We ran r2SCAN+rVV10 on 2H-MoTe2 (P63/mmc) with a substitutional Tc_Mo density of 5.4×10²⁰ cm⁻³ (4.17% of the Mo sublattice) (bulk layered crystal, periodic array of neutral dopants, at the undoped r2SCAN+rVV10 lattice, a competing form, site symmetry -6m2) (remark: not checked against measurements) and found that its energy relative to the preferred form with site symmetry mm2 is 0.08 eV, its average bond length around Tc is 2.685 Å, its displacement of the Tc atom from its ideal lattice site is 0.00 Å and its total magnetic moment per dopant is 0.98 μ_B.